DFT results

Compound, Symmetry, Case, Functional, Remark, Result
titanium tungsten silicide (TiWSi4), No. 38, "(010) surface plane, 8.4 Å slab", DFT (PBEsol), -, work function 4.7 eV
Na6AsPS8, No. 81, "point defect As_S[0] (next to 1 P), cell size N_atoms = 32", DFT (PBEsol), -, theoretical widest gap near the Fermi level 0.604 eV; theoretical gap between filled and empty levels 0.032 eV
calcium monosilicide, -, "film with its surfaces parallel to the (100) planes, ~11 Å thick, outermost Ca replaced by Y", DFT-LDA, -, density of states within about 0.2 eV of the Fermi level 0.737 states/eV per atom
tantalum niobium phosphide (TaNbP2), No. 44, "point defect S_P (next to 4 Nb and 2 Ta), 1/18 substitution", DFT (PBE), -, lattice constant a 3.332 Å; lattice constant b 3.337 Å; lattice constant c 11.46 Å; mean distance from the doped site to its 6 nearest neighbours 2.540 Å; change in volume per atom -0.161 %
NiPtGeSi, No. 6, "point defect Zn_Pt (next to 2 Ge, 2 Ni, 2 Pt and 4 Si), 1/8 substitution", SevenNet-0 (machine-learned potential), -, substitution energy 1.4 eV
Au-Sn compound Au5Sn, No. 155, "point defect Au_Sn[0], 24-atom host supercell, Au-rich regime", DFT (PBE), -, defect formation energy 0.1 eV
indium gallium aluminum nitride (InGa2Al2N5), No. 8, "point defect V_N[0] (next to 3 Ga and 1 In), cell size N_atoms = 30", r2SCAN meta-GGA, -, theoretical gap between filled and empty levels 0.000 eV
ScGe2NbO8, No. 82, "point defect V_Ge[0] (site 1 of 2), cell size N_atoms = 24", r2SCANh, doubtful, theoretical widest gap near the Fermi level 1.690 eV
MgBaLi2As2O8, No. 147, -, MACE-MPA-0 (machine-learned potential), -, bulk modulus 82 GPa
w-boron nitride, -, "point defect C_N, 1/18 substitution", DFT (PBEsol), doubtful: it includes the strain energy of another functional's geometry, substitution energy 5.2 eV
lead tin sulfide (PbSnS2), No. 38, "(010) surface plane, 10.3 Å slab", DFT (PBEsol), -, surface energy 0.4 J/m2
ThCr2Si2-type Pd2BaAs2(100) surface, No. 139, 4.5 Å slab, DFT (PBE), -, work function 3.4 eV
gallium aluminum nitride (GaAlN2), No. 8, "(010) surface plane, 7.9 Å slab", DFT (PBEsol), -, electron affinity 3.6 eV
yttrium indium nitride (YIn3N4), No. 221, -, DFT (PBE), -, density of states within about 0.4 eV of the Fermi level 0.052 states/eV per atom
Pd-Ni-Bi compound PdNiBi2, No. 164, -, DFT (PBEsol), -, density of states within about 0.2 eV of the Fermi level 0.605 states/eV per atom; mean Fermi velocity 6.444 10⁵ m/s; shear modulus (Hill average) 32.30 GPa; Young's modulus (Hill average) 87.61 GPa; elastic constant C11 134.4 GPa; elastic constant C12 82.50 GPa
CuAu-type GaInP2, -, -, GFN1-xTB (tight binding), -, elastic Debye temperature 318.8 K